DFT results

crystal & symmetry & system & theory & remark & result \\
\hline
hexagonal RbYO$_{2}$ & P6$_{3}$/mmc & - & PBE & - & calculated E$_{g}$ (direct) 3.80 eV \\
CsLiSO4 & F-43m & - & HSE06 & - & calculated E$_{g}$ (direct) 7.03 eV; density 3.26 g/cm3; formation energy ΔE$_{cp}$ relative to the most competing phases 9 meV/atom \\
cubic indium(I) chloride & Fm$\bar{3}$m & - & HSE06 & - & calculated E$_{g}$ (direct) 1.85 eV \\
KErTe2 & R-3m & - & HSE06 & 4f levels left out & calculated E$_{g}$ (direct) 3.12 eV \\
Mg3B2N4 & Ccce & - & HSE06 & - & calculated E$_{g}$ (direct) 4.28 eV \\
trigonal Cu$_{2}$ZrCl$_{6}$ & P$\bar{3}$1m & - & HSE06+D3 & - & calculated E$_{g}$ (direct) 2.71 eV; density 3.72 g/cm3 \\
orthorhombic seleninyl fluoride & Pca2$_{1}$ & - & r2SCAN+D4 & - & calculated E$_{g}$ (direct) 4.56 eV \\
CsAuAsSe3 & C2/m & - & HSE06 & - & calculated E$_{g}$ (direct) 1.26 eV \\
cubic CsLi$_{3}$TiS$_{4}$ & P$\bar{4}$3m & - & r2SCANh & - & calculated E$_{g}$ (direct) 4.14 eV; density 2.16 g/cm3; formation energy ΔE$_{cp}$ relative to the most competing phases 53 meV/atom \\
Au2AsS2 & C2/m & - & HSE06 & - & calculated E$_{g}$ (direct) 1.76 eV \\
Ni2ZrTe2 & P-4m2 & no spin & r2SCAN & - & calculated E$_{g}$ (direct) 0.78 eV \\
Rb2AgScF6 & Fm-3m & - & HSE06 & - & calculated E$_{g}$ (direct) 5.48 eV \\
monoclinic Tl$_{2}$PdBr$_{5}$Cl & Cm & - & HSE06 & - & calculated E$_{g}$ (direct) 1.31 eV \\
triclinic TaI$_{3}$Br & P$\bar{1}$ & - & HSE06 & - & calculated E$_{g}$ (direct) 1.67 eV; calculated band gap with SOC 1.41 eV \\
rhombohedral RbPrSe$_{2}$ & R$\bar{3}$m & - & PBE & 4f levels left out & calculated E$_{g}$ (direct) 2.40 eV \\
monoclinic GeAs$_{2}$Te$_{4}$ & C2/m & - & HSE06 & - & calculated E$_{g}$ (direct) 0.62 eV \\